Task: estimate the r2SCAN+rVV10 result for C2H6Br3InSe (space group Pnma).
Answer: E_f -0.41 eV/atom

Task: estimate the r2SCAN result for silver bismuth chromium oxide (AgBiCr2O8) (space group P-3m1).
Answer: E_f -1.48 eV/atom

Q: What does r2SCAN give for Y2Mg17 (space group R-3m)?
A: The E_f is -0.03 eV/atom.

Q: What does r2SCAN+rVV10 give for americium iodide (AmI3) (space group Cmcm)?
A: The E_f is -1.36 eV/atom.

Q: What does r2SCAN+rVV10 give for As1 Se6 Zr2 (space group C2/m)?
A: The E_f is -1.00 eV/atom.

Q: What does r2SCAN give for Y2PdAl6 intermetallic (space group P-3m1)?
A: The E_f is -0.58 eV/atom.

Q: What does r2SCAN give for hafnium iron antimonide (HfFeSb) (space group F-43m)?
A: The E_f is -0.33 eV/atom.

Q: What does r2SCAN give for Ta3RhIr2 intermetallic (space group P4/mmm)?
A: The E_f is -0.60 eV/atom.

Q: What does r2SCAN give for TaVIr2Ge2 (space group Pm)?
A: The E_f is -0.62 eV/atom.

Task: estimate the r2SCAN+rVV10 result for Bi3Sb (space group R3m).
Answer: E_f 0.00 eV/atom

Task: estimate the r2SCAN result for CaLaCo (space group P-3m1).
Answer: E_f -0.03 eV/atom

Q: What does r2SCAN give for ScMg6Zn6 (space group Immm)?
A: The E_f is -0.14 eV/atom.

Q: What does r2SCAN give for Na5TbMo4O16 (space group I41/a)?
A: The E_f is -2.42 eV/atom.

Task: estimate the r2SCAN+rVV10 result for gold indium telluride (AuIn2Te) (space group R-3m).
Answer: E_f -0.28 eV/atom

Task: estimate the r2SCAN result for calcium iridium zinc arsenide (Ca2Ir4ZnAs3) (space group P-4m2).
Answer: E_f -0.66 eV/atom

Task: estimate the r2SCAN+rVV10 result for BaCa2SnBr8 (space group P2/m).
Answer: E_f -1.93 eV/atom

Q: What does r2SCAN give for Ba1 Bi1 In1 O6 Sr1 (space group F-43m)?
A: The E_f is -2.10 eV/atom.

Q: What does r2SCAN+rVV10 give for tantalum ruthenium selenide (TaRuSe4) (space group Pmn21)?
A: The E_f is -0.72 eV/atom.

Task: estimate the r2SCAN result for YMgFe4 intermetallic (space group F-43m).
Answer: E_f 0.07 eV/atom

Q: What does r2SCAN+U give for A-site-ordered perovskite LaCu3Cr4O12?
A: The E_f is -2.02 eV/atom.

Task: estimate the r2SCAN+rVV10 result for C20H17GeN (space group P-1).
Answer: E_f 0.04 eV/atom

Q: What does r2SCAN+rVV10 give for LaBi2Cu2O4Te2 (space group I4/mmm)?
A: The E_f is -1.48 eV/atom.

Task: estimate the r2SCAN result for YAlSn intermetallic (space group I41md).
Answer: E_f -0.47 eV/atom

Q: What does r2SCAN give for ScAsO4·H2O (space group P-1)?
A: The E_f is -2.00 eV/atom.